Simulation summary

DFT-r2SCAN predicts that YMg$_{2}$AgAu$_{4}$ (No. 166) has a density of states at the Fermi energy including spin-orbit interaction of 0.37 per eV per atom.
r²SCAN+rVV10 predicts that Cs$_{2}$KNp$_{2}$S$_{7}$ (No. 139) has a density of states at the Fermi energy including spin-orbit interaction of 0.25 per eV per atom.
DFT-r2SCAN gives MoNiPt$_{2}$ (No. 47) a density of states at the Fermi energy including spin-orbit interaction of 0.74 per eV per atom.
DFT-r2SCAN predicts that Hf$_{3}$VMn$_{8}$ (No. 8) has a density of states at the Fermi energy including spin-orbit interaction of 0.63 per eV per atom and an atomization energy per atom with SOC of 4.15 eV atom⁻¹.
r²SCAN+U+rVV10 gives Ag$_{3}$MoI$_{2}$Br$_{6}$ (No. 12) a density of states at the Fermi energy including spin-orbit interaction of 0.47 per eV per atom.
DFT-r2SCAN predicts that MgPt$_{2}$B (No. 180) has a density of states at the Fermi energy including spin-orbit interaction of 0.40 per eV per atom and an atomization energy per atom with SOC of 5.09 eV atom⁻¹.
r²SCAN+rVV10 gives Ba$_{2}$IrGaN (No. 123) a density of states at the Fermi energy including spin-orbit interaction of 0.47 per eV per atom.
DFT-r2SCAN predicts that Ni$_{6}$SnSb (No. 123) has a density of states at the Fermi energy including spin-orbit interaction of 0.45 per eV per atom.
DFT-r2SCAN gives NbV$_{6}$W$_{2}$ (No. 2) a density of states at the Fermi energy including spin-orbit interaction of 1.04 per eV per atom and an atomization energy per atom with SOC of 5.49 eV atom⁻¹.
DFT-r2SCAN gives La$_{8}$Pt$_{5}$Au (No. 82) a density of states at the Fermi energy including spin-orbit interaction of 0.98 per eV per atom.
r²SCAN+rVV10 predicts that La$_{3}$PI$_{3}$ (No. 214) has a density of states at the Fermi energy including spin-orbit interaction of 0.58 per eV per atom.
DFT-r2SCAN gives La7Pt2Au2 (Imm2) a density of states at the Fermi energy including spin-orbit interaction of 0.94 per eV per atom.
DFT-r2SCAN predicts that Ba$_{3}$Pd$_{4}$Sn$_{4}$ (No. 71) has a density of states at the Fermi energy including spin-orbit interaction of 0.59 per eV per atom.
DFT-r2SCAN gives Zr$_{2}$CBi (No. 160) a density of states at the Fermi energy including spin-orbit interaction of 0.43 per eV per atom.
DFT-r2SCAN gives Y$_{4}$Ir$_{3}$ (No. 166) a density of states at the Fermi energy including spin-orbit interaction of 0.45 per eV per atom and an atomization energy per atom with SOC of 5.90 eV atom⁻¹.
DFT-r2SCAN predicts that Y$_{3}$Rh$_{9}$Si$_{2}$Sb$_{3}$ (No. 189) has a density of states at the Fermi energy including spin-orbit interaction of 0.44 per eV per atom.